Computed values

a (100)-oriented HfZrGe2 surface (space group No. 59) (7.9-Å-thick slab) was studied in GGA-PBE, where its electronic density of states near the Fermi level (within about 0.2 eV) equals 0.528 states/eV per atom.

Within PBE+D3(BJ), an ultrathin sheet of β-ZrNBr (1 monolayer) is found to have a CBM effective mass of 0.58 m_0.